Crystal  Symmetry  Case  Functional  Remark  Result
tungsten monocarbide  P-6m2  rhenium hopping between interstitial positions  r²SCAN  -  Bader charge of Re (at the transition state) 0.00 e; magnetic moment of Re (at the transition state) 0 μB; relaxation volume (at the transition state) 20.4 Å³; shortest Re-C distance (at the transition state) 2.13 Å; shortest Re-W distance (at the transition state) 2.28 Å
uncovered (0001) face of rhenium  -  surface Re atom (bonded to 9 Re, and to N of the adsorbate; 0.1 Å above the adsorbate-free surface's top heavy atom; one of 2 alike) beside the adsorbed product of the step SiMe3(NMe2) → SiMe3* + NMe2*, coverage = 0.95/nm2  r²SCAN on r²SCAN+rVV10 geometries  the product may have lower forms  Bader charge of Re (ground state) 0.16 e; Bader charge of Re (with the core hole, counting its charge) -0.33 e
zirconium(IV) carbide  Fm-3m  rhenium diffusion via vacancies, occupying the Zr lattice site, associated with a missing Zr atom  r²SCAN  -  Bader charge of Re (at the transition state) 0.56 e; magnetic moment of Re (at the transition state) 0 μB; relaxation volume (at the transition state) -0.8 Å³; shortest Re-C distance (at the transition state) 1.87 Å